Compound & Symmetry & Case & Functional & Remark & Result \\
\hline
tetragonal magnesium orthotitanate (Mg2TiO4) & #91 & arsenic on the magnesium site (6-fold site), 1 in 8 & PBEsol & - & cell spin magnetic moment 1 μB; maximum atom-resolved spin moment 0.319 μB \\
hexagonal Mg2PtAl (0001) & #194 & 12.9 Å film & optPBE-vdW & - & calculated energy band gap 0.0 eV \\
monoclinic Si11C3 & #8 & antimony on the silicon site (site 7 of 11), 1 in 33 & PBEsol & - & substitution energy 1.3 eV \\
tetragonal ordered Ag2Te0.5Se2.5 & #87 & - & HSE06 & - & density of states within about 0.2 eV of the Fermi energy 0.446 states/eV per atom \\
tetragonal HfZr4C4 & #87 & - & r2SCAN & - & density of states within about 0.2 eV of the Fermi energy 0.248 states/eV per atom \\
trigonal molybdenum mononitride (MoN) & #156 & tungsten on the molybdenum site, 1 in 18 & r2SCAN+rVV10 & - & density of states within about 0.4 eV of the Fermi energy 0.543 states/eV per atom \\
orthorhombic Y4C5 & #55 & - & rev-vdW-DF2 & - & density of states within about 0.4 eV of the Fermi energy 0.363 states/eV per atom \\
monoclinic Rb3LuSc2Po6 & #12 & - & PBEsol & doubtful: it relaxed to a cell whose proportions differ from the given one's by over 8% & static dielectric constant κ 18 \\
V8Mo & I4/mmm & (101) surface, 5.6 Å film & HSE06 & doubtful: it includes the strain energy of another functional's geometry & surface energy γ 2.8 J m⁻² \\
orthorhombic PtNi2 (010) & #63 & 11.0 Å film & PBEsol & doubtful & spin polarization near the Fermi level -63.67 % \\
tetragonal MoCu5 (110) & #123 & 9.0 Å film & HSE12s & doubtful & density of states within about 0.2 eV of the Fermi energy 0.359 states/eV per atom \\
cubic MgRuCoGe (110) & #216 & 18.8 Å film & HSE06 & - & work function φ 4.1 eV \\
orthorhombic Mg2Cd3Se2Te3 & #44 & - & PBEsol & - & V/N 31 Å3/atom \\
Ba4Ni4SiGe7 & Cm & - & r2SCAN & - & V/N 22 Å3/atom \\
monoclinic calcium hexafluorotitanate (CaTiF6) & #12 & (100) slab, 12.3 Å film & r2SCAN & - & calculated minimum direct band gap 5.144 eV \\
tetragonal CaPbTeS & #123 & - & MS0 & - & V/N 30 Å3/atom \\
monoclinic CaLa3Rh4Sn8 & #8 & - & HSE06 & - & formation energy -0.9 eV/atom \\
Hg & P63/mmc & (10-11) surface, 10.0 Å film & mBEEF & doubtful: it includes the strain energy of another functional's geometry & surface energy γ 0.0 J m⁻² \\
monoclinic Mo2AsS2 (110) & #11 & 11.2 Å film & r2SCAN & - & average nearest-neighbor distance ⟨dNN⟩ 2.335 Å; vertical distance between the film's topmost and bottommost nuclei 10.47 Å; shortest interatomic distance 2.193 Å \\
D019 MoIr3 & - & chromium on the iridium site, 1 in 18 & HSE06 & - & substitution energy 1.0 eV \\
orthorhombic CsNa2H2F & #71 & - & HSE06 & - & calculated minimum direct band gap 4.048 eV; orientationally averaged effective hole mass (harmonic average) 0.995 m₀ \\
Ru3Rh & Imm2 & (100) surface, 8.1 Å film & PBEsol & - & density of states within about 0.2 eV of the Fermi energy 1.525 states/eV per atom \\
monoclinic SnSe3 (100) & #11 & 16.8 Å film & PET-MAD-S 1.6 (machine-learned potential) & - & surface energy γ 0.1 J m⁻² \\
rhombohedral Zn3Al2Se6 & #146 & iodine on the selenium site (site 1 of 4), 1 in 24 & r2SCAN & - & length of lattice vector a 6.915 Å; lattice constant c 19.50 Å; average distance from the impurity site to the 4 nearest atoms 2.926 Å; volume change per atom 2.178 % \\
CuGa5 & I4/mcm & Ni substituting for Cu, 1 in 4 & LDA & doubtful: it includes the strain energy of another functional's geometry & substitution energy -1.1 eV \\
Co2NiAl5 & R-3m & Cu substituting for Co, 25% Cu & PBEsol+DMFT & - & maximum dynamically screened moment of a d shell in the paramagnetic state 0.804 μB; largest instantaneous d-shell magnetic moment 1.582 μB \\
CuWO4 & P21/c & (001) surface, 10.5 Å film & HSE06 & not the ground state & maximum atom-resolved spin moment 0.779 μB \\
orthorhombic magnesium silicon nitride & - & antimony on the magnesium site, 1 in 8 & LDA & - & cell spin magnetic moment 1 μB; maximum atom-resolved spin moment 0.723 μB \\
cubic titanium diselenide (TiSe2) & #227 & (001) slab, 12.6 Å film & r2SCAN+SOC & - & E_vac − E_VBM 5.6 eV \\
Hf4CuP & P4/mcc & (101) surface, 8.1 Å film & r2SCAN & - & density of states within about 0.2 eV of the Fermi energy 0.801 states/eV per atom \\
trigonal KBaVF6 & #156 & - & r2SCAN+D3(BJ) & - & calculated width of the largest electronic gap close to EF 3.846 eV; calculated gap between the highest occupied and lowest unoccupied levels 1.116 eV \\
hexagonal Na2AuSn3 & #194 & neutral tin antisite on the gold site, 24-atom cell, from the pure elements & PBEsol & - & formation enthalpy 1.0 eV \\